amorphous oxide of Ga and Zn in the atomic ratio 2:1, O atom (bonded to 2 Ga and 1 Zn at 1.81 to 2.04 Å), defect-free, quenched sample 8 | r2SCAN (remark: such values missed their lab check; a learned potential made the glass) | quadrupole coupling C_Q of ¹⁷O: 5.17 MHz | field-gradient asymmetry η: 0.75